First-principles data

r²SCAN gives NiRh3 (#194) a volumetric mass density of 11.58 g cm⁻³, a ΔE vs. competing phases of 25 meV per atom, a cohesive energy of 5.22 eV per atom and a density of states at the Fermi energy of 0.95 per eV per atom.

r²SCAN predicts that YbHg2 (#191) has a volumetric mass density of 13.08 g cm⁻³, a ΔE vs. competing phases of -10 meV per atom and a cohesive energy of 1.50 eV per atom.

GGA-PBEsol predicts that V5S4 (#87) has a volumetric mass density of 5.21 g cm⁻³, a ΔE vs. competing phases of -60 meV per atom and a density of states at the Fermi energy of 0.60 per eV per atom.

r2SCAN+U predicts that CuCd2(PO4)2 (#2) has a volumetric mass density of 4.84 g cm⁻³ and a ΔE vs. competing phases of -16 meV per atom.

In experiments on TiOF (rutile, P42/mnm), the density is 4.22 g/cm³ (X-ray density, X-ray cell). rev-vdW-DF2 gives titanium(III) oxyfluoride (#31) a volumetric mass density of 3.97 g cm⁻³, a ΔE vs. competing phases of 86 meV per atom and a density of states at the Fermi energy of 0.48 per eV per atom.

r²SCAN predicts that ordered Ga0.5Al0.5P (#115) has a volumetric mass density of 3.23 g cm⁻³, a ΔE vs. competing phases of 4 meV per atom and a cohesive energy of 3.93 eV per atom.

r2SCAN+rVV10 gives InGa2Sb3 (Cc) a volumetric mass density of 5.65 g cm⁻³, a ΔE vs. competing phases of 7 meV per atom and a cohesive energy of 3.05 eV per atom.

r²SCAN gives Sr3PtZn3 (C2/m) a volumetric mass density of 5.69 g cm⁻³, a ΔE vs. competing phases of 21 meV per atom, a cohesive energy of 2.66 eV per atom and a density of states at the Fermi energy of 0.62 per eV per atom.

r2SCAN+rVV10 predicts that Sn3As2Te2S4 (R-3m) has a volumetric mass density of 5.42 g cm⁻³, a ΔE vs. competing phases of 87 meV per atom and a cohesive energy of 3.33 eV per atom.

r²SCAN predicts that ScRu3Al2 (#65) has a volumetric mass density of 7.79 g cm⁻³, a ΔE vs. competing phases of 10 meV per atom, a cohesive energy of 5.67 eV per atom and a density of states at the Fermi energy of 0.82 per eV per atom.

r²SCAN gives La2W2O9 (#14) a volumetric mass density of 7.58 g cm⁻³, a ΔE vs. competing phases of -28 meV per atom and a cohesive energy of 6.83 eV per atom.

r²SCAN gives NbVC2 (R-3m) a volumetric mass density of 6.89 g cm⁻³, a ΔE vs. competing phases of 86 meV per atom, a cohesive energy of 7.11 eV per atom and a density of states at the Fermi energy of 0.40 per eV per atom.

r2SCAN+rVV10 predicts that LiSn4S8 (R-3m) has a volumetric mass density of 4.21 g cm⁻³, a ΔE vs. competing phases of 27 meV per atom, a cohesive energy of 3.70 eV per atom and a density of states at the Fermi energy of 0.18 per eV per atom.

r²SCAN predicts that Ta3C2 (#164) has a volumetric mass density of 14.75 g cm⁻³, a ΔE vs. competing phases of 24 meV per atom, a cohesive energy of 8.51 eV per atom and a density of states at the Fermi energy of 0.27 per eV per atom.

r²SCAN gives ordered GaAl2O5 (#58) a volumetric mass density of 3.52 g cm⁻³, a ΔE vs. competing phases of 111 meV per atom and a cohesive energy of 5.64 eV per atom.

Measurements on KSc(SO4)2 (C2/m) find a density of 2.49 g/cm³ (monoclinic, KFe(SO4)2 type, directly measured density). r2SCAN+rVV10 predicts that KSc(SO4)2 (#12) has a volumetric mass density of 2.67 g cm⁻³, a ΔE vs. competing phases of -24 meV per atom and a cohesive energy of 5.09 eV per atom.

r2SCAN+U gives TiTaO4 (#109) a volumetric mass density of 7.09 g cm⁻³ and a ΔE vs. competing phases of -46 meV per atom.

r²SCAN gives TbFe6Ge6 (#63) a volumetric mass density of 8.32 g cm⁻³, a ΔE vs. competing phases of 2 meV per atom and a density of states at the Fermi energy of 0.35 per eV per atom.

r2SCAN+rVV10 gives Sr3Nb6O11 (#164) a volumetric mass density of 5.95 g cm⁻³, a ΔE vs. competing phases of 149 meV per atom and a cohesive energy of 6.59 eV per atom.

r²SCAN predicts that Sn5Se7 (#12) has a volumetric mass density of 5.74 g cm⁻³, a ΔE vs. competing phases of 29 meV per atom, a cohesive energy of 3.24 eV per atom and a density of states at the Fermi energy of 0.17 per eV per atom.

r²SCAN predicts that Tb4PdGa12 (Im-3m) has a volumetric mass density of 8.33 g cm⁻³, a ΔE vs. competing phases of -8 meV per atom and a density of states at the Fermi energy of 0.19 per eV per atom.

r²SCAN gives Fe6CuInN2 (#225) a volumetric mass density of 7.93 g cm⁻³, a cohesive energy of 4.36 eV per atom and a density of states at the Fermi energy of 0.745 per eV per atom.

When Zn2VO4 (Fd-3m) is measured, the density is 5200 kg/m³. r2SCAN+rVV10 gives Zn2VO4 (#74) a volumetric mass density of 5.58 g cm⁻³, a ΔE vs. competing phases of 19 meV per atom and a cohesive energy of 4.90 eV per atom.

Experimentally, MnAl3 (phase not stated) has a density of 3.896 g/cm³ (X-ray). r2SCAN+rVV10 predicts that MnAl3 (#194) has a volumetric mass density of 3.69 g cm⁻³, a ΔE vs. competing phases of 140 meV per atom, a cohesive energy of 3.76 eV per atom and a density of states at the Fermi energy of 0.32 per eV per atom.

r2SCAN+U predicts that Li3Al2CrO6 (#12) has a volumetric mass density of 3.73 g cm⁻³ and a ΔE vs. competing phases of 6 meV per atom.

Measurements on Cd4SiSe6 (Cc) find a density of 5.5591 g/cm³ (α, monoclinic, X-ray density, X-ray diffraction). r2SCAN+rVV10 predicts that Cd4SiSe6 (Cc) has a volumetric mass density of 5.52 g cm⁻³, a ΔE vs. competing phases of -15 meV per atom and a cohesive energy of 3.07 eV per atom.

r2SCAN+rVV10 gives Ga3PSe3 (R3m) a volumetric mass density of 4.93 g cm⁻³, a ΔE vs. competing phases of 43 meV per atom and a cohesive energy of 3.56 eV per atom.

r²SCAN gives Gd3ScO6 (Ia-3) a volumetric mass density of 6.90 g cm⁻³, a ΔE vs. competing phases of 42 meV per atom and a cohesive energy of 7.03 eV per atom.

r²SCAN gives Pd5Ag2Sb (I4/mmm) a volumetric mass density of 11.21 g cm⁻³, a ΔE vs. competing phases of 5 meV per atom, a cohesive energy of 3.85 eV per atom and a density of states at the Fermi energy of 0.42 per eV per atom.

r²SCAN gives Li2EuGeSe4 (I-42m) a volumetric mass density of 4.85 g cm⁻³, a ΔE vs. competing phases of -11 meV per atom and a cohesive energy of 3.70 eV per atom.

r²SCAN gives Ca2AlF7 (#62) a volumetric mass density of 3.12 g cm⁻³, a ΔE vs. competing phases of 1 meV per atom and a cohesive energy of 5.48 eV per atom.

r²SCAN gives Y2Sc3Rh2 (#12) a volumetric mass density of 5.34 g cm⁻³, a ΔE vs. competing phases of 27 meV per atom and a density of states at the Fermi energy of 0.98 per eV per atom.